Computed values

Formula & Space group & System & Functional & Result \\
\hline
tetragonal GdCuHg$_{22}$Cd$_8$S$_{32}$ & P-42m, tetragonal & - & r2SCAN+rVV10 & bulk modulus 61 GPa \\
rhombohedral Zr$_3$Hg$_2$C$_2$ & R-3m, rhombohedral & - & DFT (r2SCAN) & shear modulus 64 GPa; Young's modulus 164 GPa \\
cubic Mn$_2$AlTe$_4$ & Fd-3m, cubic & - & DFT (r2SCAN) & net moment 1.28 μB per atom \\
monoclinic LiHgZn$_7$GaSe$_2$S$_8$ & P2$_1$, monoclinic & - & r2SCAN+rVV10 & density 4.64 g/cm³; cohesive energy 3.25 eV/atom \\
orthorhombic ordered Hf$_{0.5}$Zr$_{0.5}$O$_2$ & Pban, orthorhombic & (201) face & DFT (r2SCAN) & surface energy 1.55 J/m² \\
monoclinic LiHg$_2$AlO$_4$ & P2/c, monoclinic & - & a learned potential, on slabs that it relaxed and DFT didn't & mean surface energy of the equilibrium shape, from slabs that a learned potential relaxed and DFT didn't 0.58 J/m²; share of the equilibrium shape on its main form of face, from slabs that a learned potential relaxed and DFT didn't 60 %; flatness of the equilibrium shape, from slabs that a learned potential relaxed and DFT didn't 1.03; elongation of the equilibrium shape, from slabs that a learned potential relaxed and DFT didn't 2.28; sphericity of the equilibrium shape, from slabs that a learned potential relaxed and DFT didn't 0.82 \\
Li6Ba2MgO6 & R-3 & - & DFT (r2SCAN) & shear modulus 41 GPa; Young's modulus 104 GPa \\
triclinic Na$_8$CdSb$_2$O$_{10}$ & P-1, triclinic & - & DFT (r2SCAN) & bulk modulus 83 GPa \\
monoclinic FeCoSi$_2$ & P2$_1$, monoclinic & (100) face & DFT (r2SCAN) & surface energy 2.19 J/m² \\
monoclinic Pd$_5$B$_2$ & C2/c, monoclinic & (310) face & DFT (r2SCAN) & surface energy 1.62 J/m² \\
hexagonal Hf$_{23}$In$_{12}$ & P-62m, hexagonal & NM calculation & DFT (r2SCAN) & volume 22.0 Å³ per atom \\
orthorhombic ScIrGa & Pnma, orthorhombic & - & DFT (r2SCAN) & volume 17.0 Å³ per atom \\
monoclinic Li$_5$CoN$_3$ & C2/m, monoclinic & - & DFT (r2SCAN) & volume 9.1 Å³ per atom \\
Hf3Si2As4 & Pmmn & - & DFT (r2SCAN) & net moment 0.00 μB per atom \\
tetragonal LaZr$_2$Si & P4$_2$/n, tetragonal & - & DFT (r2SCAN) & energy of formation -0.40 eV per atom \\
orthorhombic LaYTiO$_5$ & Pnma, orthorhombic & - & hybrid DFT (HSE06) & energy of formation -3.56 eV per atom \\
triclinic Sr$_{16}$Hf$_7$PoO$_{32}$ & P-1, triclinic & NM calculation & PBE0 & energy of formation -3.11 eV per atom \\
Sc8Ti13C19 & P-3 & (11-22) surface & DFT (r2SCAN) & surface energy 1.89 J/m² \\
trirutile-type Al$_2$TeO$_6$ & - & (101) face & DFT (r2SCAN) & ionization potential 7.43 eV \\
millerite (nickel(II) sulfide) & R3m, rhombohedral & (11-20) face, slab: large & BEEF-vdW, on RPBE's structures & adsorption energy of H by BEEF-vdW -0.17 eV; adsorption energy of S by BEEF-vdW -0.09 eV; adsorption energy of H less that of S by BEEF-vdW -0.08 eV \\
cubic BaAl$_3$O(BO$_3$)$_3$ & P2$_1$3, cubic & - & DFT (r2SCAN) & volume 13.8 Å³ per atom \\
orthorhombic Ba$_2$SrO$_3$ & Immm, orthorhombic & - & DFT (r2SCAN) & shear modulus 42 GPa; Young's modulus 107 GPa \\
cubic Pt$_3$Ga$_3$Ge$_4$ & Im-3m, cubic & - & DFT (r2SCAN) & energy of formation -0.35 eV per atom \\
Sr2Ta2O7 & P21/c & - & DFT (r2SCAN) & shear modulus 76 GPa; Young's modulus 189 GPa \\